First-principles data

rhombohedral LaAlO3 [R-3c], Si on La's site, in the growth that favours it most, with chemical potentials relative to the elements of 0 eV for Si and -2.75 eV for La by r²SCAN with HSE06 band edges (remark: not checked against measurements) → ΔEf(q = +1) with the Fermi energy at the VBM 0.75 eV, ΔEf(q = 0) with the Fermi energy at the VBM 4.48 eV, ΔEf(q = -1) with the Fermi energy at the VBM 7.74 eV, defect formation energy E^f for a mid-gap Fermi level 3.41 eV
diamond cubic Si [Fd-3m], B on Si's site next to interstitial Si, net spin 1 μB at charge 0 and 0 μB at charge -1 by HISS (remark: one charge is never the lowest (negative U); such values missed their lab check) → full width at half maximum of the emission band at 0 K for hole capture at charge -1 0.16 eV